Calculated properties

Crystal; System; Theory; Remark; Result
gaseous GeCl2(C2H4); name: dichloro(ethylene)germanium; ωB97X-D3(BJ); -; ZPE 1.521 eV
gas-phase dissociative ionization e⁻ + MoCp2Br2 → MoCp2Br⁺ + Br + 2 e⁻; -; ωB97M-V//ωB97X-D3(BJ); "not checked against measurements; a ground state's spin is unsure"; 0 K thermochemical threshold energy 8.59 eV